Calculated properties

1. orthorhombic NaClO4 in Cmcm: r²SCAN+rVV10 ρ 2.66 g/cm3, E_hull (compound itself excluded from the hull) 49 meV/atom, cohesive energy Ec 3.02 eV/atom [lab value: density 2.53 g/cm³ (anhydrous), cohesive energy 2.818 eV per atom]
2. alpha-GeTe, nonmagnetic calculation: DFT (r2SCAN) ρ 5.94 g/cm3, cohesive energy Ec 3.10 eV/atom [lab value: GeTe (R3m): density 6.19 g/cm³ (298 K), cohesive energy 3.05 eV per atom (heats of formation)]
3. cesium thorium fluoride Cs2ThF6 in #225: r²SCAN+rVV10 ρ 4.98 g/cm3, E_hull (compound itself excluded from the hull) 188 meV/atom, cohesive energy Ec 5.20 eV/atom
4. intermetallic CaAu6Bi2 in #156: DFT (r2SCAN) ρ 14.13 g/cm3, E_hull (compound itself excluded from the hull) 27 meV/atom, cohesive energy Ec 3.29 eV/atom, density of states at the Fermi energy 0.29 per eV per atom
5. TaSiCl8 in #12: r²SCAN+rVV10 ρ 3.08 g/cm3, E_hull (compound itself excluded from the hull) 15 meV/atom, cohesive energy Ec 3.92 eV/atom
6. intermetallic SrHgBi in #186: DFT (r2SCAN) ρ 8.26 g/cm3, cohesive energy Ec 2.15 eV/atom, density of states at the Fermi energy 0.34 per eV per atom
7. HgIF in #129: r²SCAN+D3 ρ 8.38 g/cm3
8. (C3NSCl3)2(Cl2) in P-1: r²SCAN+D4 ρ 2.04 g/cm3
9. Mo2Ni4As3 in Amm2, no spin: DFT (PBE) ρ 8.99 g/cm3, cohesive energy Ec 4.71 eV/atom, density of states at the Fermi energy 0.56 per eV per atom
10. intermetallic AgCd in #227: DFT (r2SCAN) ρ 9.73 g/cm3, E_hull (compound itself excluded from the hull) 37 meV/atom, cohesive energy Ec 2.00 eV/atom, density of states at the Fermi energy 0.25 per eV per atom
11. TlFeCr2O8 in C2/m: DFT (r2SCAN) ρ 4.40 g/cm3, E_hull (compound itself excluded from the hull) -25 meV/atom, cohesive energy Ec 4.74 eV/atom
12. intermetallic Ba2CdBi2 in #72: r²SCAN+rVV10 ρ 6.80 g/cm3, cohesive energy Ec 3.12 eV/atom
13. Cs2SiSb2 in #72: r²SCAN+rVV10 ρ 4.24 g/cm3, E_hull (compound itself excluded from the hull) 40 meV/atom, cohesive energy Ec 2.85 eV/atom
14. lithium nickel fluoride Li2NiF6 in #136: DFT (r2SCAN) ρ 3.50 g/cm3, E_hull (compound itself excluded from the hull) 9 meV/atom, cohesive energy Ec 3.88 eV/atom
15. potassium iodide K10I9 in #12: r²SCAN+rVV10 ρ 2.98 g/cm3, E_hull (compound itself excluded from the hull) 23 meV/atom, cohesive energy Ec 2.76 eV/atom
16. Ba2(CN2)Cl2 in #64: DFT (PBE) ρ 4.27 g/cm3, E_hull (compound itself excluded from the hull) 51 meV/atom, cohesive energy Ec 5.12 eV/atom